DFT results

formula & symmetry & system & functional & remark & result \\
\hline
heterobilayer of PtSSe over GaS, AbbA CbA stacked, with the PtSSe layer's Se, Pt and S planes in that order going up & - & stacking sequence read from the bottom up, capital letters denote anions, lattice-matched by strain & HSE06-D3(BJ) on r2SCAN+rVV10 geometries & not checked against measurements; sensitive to the layer spacing, which this method didn't relax & energy relative to AbbA BaC stacking -1.86 meV per unit cell \\
a-In-Zn-O (cation ratio In:Zn = 2:1) & - & O atom (bonded to 2 In and 2 Zn; 3.15 Å from the defect) at interstitial H (charge -1; as H on metal; nearest metals In at 1.8 Å, In at 1.9 Å, Zn at 2.9 Å, In at 3.0 Å and In at 3.2 Å) & r2SCAN & not checked against measurements; a learned potential made the glass; usually not the lowest form at this charge; without the cell's charged background, about 0.2 eV higher per unit of positive charge; with the core hole its sign may differ & initial-state O 1s binding-energy shift (relative to its element's mean in the defect-free film) 0.36 eV; initial-state O 1s binding-energy shift (relative to the same atom without the defect) 0.13 eV \\
SiH$_3$Cl(ads) → SiH$_3$(ads) + Cl(ads) on Si-terminated tetragonal MoSi$_2$(112), N(CH$_3$)$_2$-precovered at 4.0 nm⁻² & - & 1.24 nm² of surface per periodic cell & rev-vdW-DF2 & this method missed its lab check on clean surfaces' barriers; an adsorbed state may be short-lived; the barrier may be too low, as DFT didn't follow the whole path & reverse activation barrier from the separately adsorbed products 2.03 eV \\
4H-SiC & - & interstitial Cl atom (Cl$_\text{i}$), 4H phase, 1 × 10^20 cm^-3 of defects with charge +1, ignoring scattering by free carriers, mean over crystal directions & HSE06 (partly with r2SCAN force constants) + T-matrix and Boltzmann transport & the same calculation in r2SCAN missed its lab check on dopants that give free carriers; the defect's scattering is probably a little low & lattice thermal conductivity at 300 K (free paths limited by boundaries to 20 nm) 25.7 W/(m K); lattice thermal conductivity at 300 K (free paths limited by boundaries to 100 nm) 55.4 W/(m K); lattice thermal conductivity at 300 K (free paths limited by boundaries to 1000 nm) 102 W/(m K) \\
rhombohedral Bi$_2$Se$_3$ & R-3m & Ag atom occupying a Bi lattice site (Ag$_\text{Bi}$) & r2SCAN+rVV10 & - & distance from the Ag atom to its nearest neighbour, Se (charge -1) 2.70 Å; displacement of the Ag atom from the lattice site (charge -1) 0.16 Å; distance from the Ag atom to its nearest neighbour, Se (charge -2) 2.59 Å; displacement of the Ag atom from the lattice site (charge -2) 1.03 Å \\
amorphous HfO2 with 6.7 OH per nm² & - & one impact of a neutral 25 eV Ar atom, incident along the normal, on a line that passes 1.81 Å from H 0.8 Å below the top and 1.95 Å from O 1.2 Å below the top, slab at 0 K, at the moment of the greatest force on the projectile & PBEsol on r2SCAN geometries & not checked against measurements; one trajectory, not a mean; a learned potential made the glass & potential energy (relative to the slab at rest and the projectile far away) 12.51 eV \\
structurally distorted (100)-oriented cubic TaN with a bare surface & - & C atom (bonded to 2 O and C, and to Ta of the surface) of intact adsorbed CF3COOH, at a coverage of 0.65/nm² & r2SCAN on r2SCAN+rVV10 geometries & the thin slab distorts; the surface is metastable, as it has a lower form & Bader charge of C (ground state) 0.71 e; Bader charge of C (with the core hole, counting its charge) -0.06 e; adsorbate's gain of Bader electrons with the core hole (which overstates the charge transfer) 0.59 \\
step in which adsorbed CH$_2$CCH(CH$_2$)O and adsorbed O react to give adsorbed CH$_2$CH(O)CCH and adsorbed OH on Ir(100) & - & - & RPBE//rev-vdW-DF2 & - & activation barrier from the separately adsorbed reactants 0.89 eV \\
a shorted capacitor of tetragonal (P4mm) PbZr0.5Ti0.5O3 (001) between LaO-ended LaNiO3(001) electrodes & - & 17 cation planes thick, ending in (Zr,Ti)O2, ordered alloy, cubic perovskite LaNiO3 strained to fit the film, abrupt single-domain model & r2SCAN+rVV10 & not checked against measurements & lower principal strain of the electrode to fit the film (positive if tensile) 5.1 %; higher principal strain of the electrode to fit the film (positive if tensile) 5.1 % \\
cubic HfC & Fm-3m & Sn interstitial migration & r2SCAN & - & Bader charge of Sn (in the lowest state) -0.47 e; magnetic moment of Sn (in the lowest state) 0 μB; relaxation volume (in the lowest state) 26.8 Å³; shortest Sn-C distance (in the lowest state) 2.19 Å; shortest Sn-Hf distance (in the lowest state) 2.57 Å \\
the transition state for diffusion of F into the Al-terminated γ-TiAl(110) surface & - & indices of the four-atom cell, the most weakly bound atom of an adsorbed layer of 4.4 F atoms/nm² (3 per cell), with the others left on the surface, between its most stable site up to 2.15 Å deep and that 2.15 to 5 Å deep & rev-vdW-DF2 & - & largest displacement of a host atom (in the cell, from all its F atoms together) 0.69 Å; strain energy of the host lattice (in the cell, from all its F atoms together) 2.17 eV \\
β-Ga$_2$O$_3$:Re (C2/m) with [Re] = 1.6×10²¹ cm⁻³ (4.17% of the Ga sites) & - & charge-neutral periodic doping, site bonded to 6 oxygen atoms, cell fixed to the undoped r2SCAN lattice, dopant site symmetry m, no spin-orbit interaction & LAK on r2SCAN geometries & not checked against measurements; dopant states pin the Fermi level, so the carrier count is an estimate & mean energy of the lowest minority-spin Re d level in the conduction band (above the valence band edge) 3.88 eV; bottom of the lowest minority-spin Re d level in the conduction band (above the valence band edge) 3.82 eV; top of the lowest minority-spin Re d level in the conduction band (above the valence band edge) 3.91 eV; filling of the lowest minority-spin Re d level in the conduction band 81 %; share on Re of the lowest minority-spin Re d level in the conduction band 81 % \\